DFT results

bare amorphous HfO2, surface Hf atom (bonded to 5 O; 0.8 Å below the surface's top heavy atom) by r2SCAN ΔSCF on r2SCAN+rVV10 geometries (remark: its lab check passed, but had no case like this; one small patch, and a learned potential made the glass; less sure for a transition metal in a compound) -> Hf 4f7/2 core-level shift with respect to the substrate line -0.46 eV, Hf 4f7/2 initial-state shift vs. the substrate line -0.67 eV, final-state contribution to the Hf 4f7/2 core-level shift relative to the substrate peak 0.21 eV